iron(III) arsenate (FeAsO4) (C222_1) was studied in r²SCAN+U+rVV10, where its volumetric mass density equals 3.64 g/cm3 and its E_hull (compound itself excluded from the hull) equals 94 meV per atom. Experiment gives FeAsO4 (monoclinic, P21/c) a density of 4.32 g/cm³ (single crystal, specific gravity).
Within r²SCAN+rVV10, CsMn2SbBr2 (P-42m) is found to have a volumetric mass density of 4.52 g/cm3, an E_hull (compound itself excluded from the hull) of 94 meV per atom, a cohesive energy Ec of 3.25 eV atom⁻¹ and a total DOS at the Fermi energy of 0.02 per eV per atom.
Zr2WN4 (C2/m) was studied in DFT (r2SCAN), where its volumetric mass density equals 8.17 g/cm3, its cohesive energy Ec equals 6.78 eV atom⁻¹ and its total DOS at the Fermi energy equals 0.339 per eV per atom.
Within r²SCAN+U+rVV10, ZnFeOCl3 (Pmmn) is found to have a volumetric mass density of 3.40 g/cm3 and an E_hull (compound itself excluded from the hull) of 15 meV per atom.
Within DFT (r2SCAN), Sc2Mg2N (P-3m1) is found to have a volumetric mass density of 2.70 g/cm3, a cohesive energy Ec of 4.12 eV atom⁻¹ and a total DOS at the Fermi energy of 0.608 per eV per atom.
Within r²SCAN+U, Ba2Ti5O9 (Pmm2) is found to have a volumetric mass density of 5.49 g/cm3 and an E_hull (compound itself excluded from the hull) of 40 meV per atom.
Gd4NiCr2TiO12 (P-1) was studied in DFT-PBEsol, where its volumetric mass density equals 7.76 g/cm3 and its E_hull (compound itself excluded from the hull) equals 26 meV per atom.
Cu3NiO5 (P1) was studied in r²SCAN+U, where its volumetric mass density equals 6.31 g/cm3, its E_hull (compound itself excluded from the hull) equals 35 meV per atom and its total DOS at the Fermi energy equals 0.27 per eV per atom.
AuTaSbS5 (P-1) was studied in r²SCAN+rVV10, where its volumetric mass density equals 5.65 g/cm3, its E_hull (compound itself excluded from the hull) equals 66 meV per atom and its cohesive energy Ec equals 4.32 eV atom⁻¹.
Within r²SCAN+rVV10, ZrMoO5 (P-1) is found to have a volumetric mass density of 4.69 g/cm3, an E_hull (compound itself excluded from the hull) of 60 meV per atom and a cohesive energy Ec of 6.52 eV atom⁻¹.
Within r²SCAN+rVV10, NiHfTe4 (P2_1/m) is found to have a volumetric mass density of 7.84 g/cm3, an E_hull (compound itself excluded from the hull) of 116 meV per atom, a cohesive energy Ec of 4.10 eV atom⁻¹ and a total DOS at the Fermi energy of 0.40 per eV per atom.
La5Ni2As (Pna2_1) was studied in DFT (r2SCAN), where its volumetric mass density equals 6.75 g/cm3, its E_hull (compound itself excluded from the hull) equals 43 meV per atom, its cohesive energy Ec equals 4.55 eV atom⁻¹ and its total DOS at the Fermi energy equals 0.67 per eV per atom.
V4Si (P-4m2) was studied in DFT (r2SCAN), where its volumetric mass density equals 5.96 g/cm3, its E_hull (compound itself excluded from the hull) equals 10 meV per atom, its cohesive energy Ec equals 5.08 eV atom⁻¹ and its total DOS at the Fermi energy equals 1.22 per eV per atom.
Within DFT (r2SCAN), Sc4MoN4 (I4/mmm) is found to have a volumetric mass density of 5.03 g/cm3, an E_hull (compound itself excluded from the hull) of 560 meV per atom, a cohesive energy Ec of 5.92 eV atom⁻¹ and a total DOS at the Fermi energy of 0.14 per eV per atom.
Within DFT (r2SCAN), triplatinum tetroxide (Pt3O4) (Cmmm) is found to have a volumetric mass density of 11.74 g/cm3, a cohesive energy Ec of 4.59 eV atom⁻¹ and a total DOS at the Fermi energy of 0.438 per eV per atom. In experiments on Pt3O4 (cubic), the density is 12.3 g/cm³.
BiNbO3 (P2_1) was studied in r²SCAN+rVV10, where its volumetric mass density equals 7.26 g/cm3, its E_hull (compound itself excluded from the hull) equals 106 meV per atom and its cohesive energy Ec equals 5.78 eV atom⁻¹.
RuRe2O6 (Pbcn) was studied in DFT (r2SCAN), where its volumetric mass density equals 10.17 g/cm3, its E_hull (compound itself excluded from the hull) equals 83 meV per atom, its cohesive energy Ec equals 5.76 eV atom⁻¹ and its total DOS at the Fermi energy equals 0.34 per eV per atom.
Within r²SCAN+rVV10, Nb3MnP4 (Amm2) is found to have a volumetric mass density of 5.94 g/cm3, an E_hull (compound itself excluded from the hull) of 96 meV per atom, a cohesive energy Ec of 5.64 eV atom⁻¹ and a total DOS at the Fermi energy of 0.26 per eV per atom.
Ni2O(SO4)2·9H2O (P1) was studied in r²SCAN+rVV10, where its volumetric mass density equals 2.40 g/cm3, its E_hull (compound itself excluded from the hull) equals 50 meV per atom and its cohesive energy Ec equals 3.85 eV atom⁻¹.
HfMnZn2 (R3m) was studied in DFT (r2SCAN), where its volumetric mass density equals 9.59 g/cm3, its E_hull (compound itself excluded from the hull) equals 3 meV per atom, its cohesive energy Ec equals 3.36 eV atom⁻¹ and its total DOS at the Fermi energy equals 0.40 per eV per atom.
Within r²SCAN+U, CoHf2O5 (Cmc2_1) is found to have a volumetric mass density of 9.29 g/cm3 and an E_hull (compound itself excluded from the hull) of 145 meV per atom.
MnFeGe (P-3m1) was studied in DFT (r2SCAN), where its volumetric mass density equals 7.74 g/cm3, its E_hull (compound itself excluded from the hull) equals 97 meV per atom, its cohesive energy Ec equals 3.98 eV atom⁻¹ and its total DOS at the Fermi energy equals 0.57 per eV per atom.
Within DFT (r2SCAN), Mn3CoNi4 (C2/m) is found to have a volumetric mass density of 8.17 g/cm3, an E_hull (compound itself excluded from the hull) of 193 meV per atom, a cohesive energy Ec of 4.17 eV atom⁻¹ and a total DOS at the Fermi energy of 0.69 per eV per atom.
LaTaCuSi (Pmmm) was studied in DFT (r2SCAN), where its volumetric mass density equals 8.39 g/cm3, its E_hull (compound itself excluded from the hull) equals 62 meV per atom, its cohesive energy Ec equals 5.58 eV atom⁻¹ and its total DOS at the Fermi energy equals 0.62 per eV per atom.
GaTi3O6 (Pmma) was studied in r²SCAN+U, where its volumetric mass density equals 4.21 g/cm3, its E_hull (compound itself excluded from the hull) equals 36 meV per atom and its total DOS at the Fermi energy equals 0.09 per eV per atom.
BaLaSn2N3 (C2/m) was studied in DFT (r2SCAN), where its volumetric mass density equals 5.95 g/cm3, its E_hull (compound itself excluded from the hull) equals 94 meV per atom and its cohesive energy Ec equals 4.49 eV atom⁻¹.
ZrTaCo2 (Cmcm) was studied in DFT-PBEsol, where its volumetric mass density equals 10.86 g/cm3, its E_hull (compound itself excluded from the hull) equals 41 meV per atom and its total DOS at the Fermi energy equals 1.02 per eV per atom.
Within DFT (r2SCAN), orthorhombic germanium(II) sulfide is found to have a volumetric mass density of 3.93 g/cm3, an E_hull (compound itself excluded from the hull) of 44 meV per atom and a cohesive energy Ec of 3.67 eV atom⁻¹. In experiments on GeS (Pnma), the density is 4.2 g/cm³ (orthorhombic, B16 type) and the cohesive energy is 715 kJ/mol (heats of formation).
Ag3As2 (P4/mmm) was studied in r²SCAN+rVV10, where its volumetric mass density equals 8.60 g/cm3, its E_hull (compound itself excluded from the hull) equals 145 meV per atom, its cohesive energy Ec equals 2.98 eV atom⁻¹ and its total DOS at the Fermi energy equals 0.31 per eV per atom.
Within r²SCAN+rVV10, Na2BiIO6 (R-3) is found to have a volumetric mass density of 6.03 g/cm3 and a cohesive energy Ec of 3.52 eV atom⁻¹.
Within DFT (r2SCAN), MgAg2GePo4 (I-4) is found to have a volumetric mass density of 6.77 g/cm3, an E_hull (compound itself excluded from the hull) of 77 meV per atom, a cohesive energy Ec of 2.63 eV atom⁻¹ and a total DOS at the Fermi energy of 0.00 per eV per atom.
Within DFT (r2SCAN), Li2CoSn5 (C2) is found to have a volumetric mass density of 5.85 g/cm3, a cohesive energy Ec of 3.05 eV atom⁻¹ and a total DOS at the Fermi energy of 0.27 per eV per atom.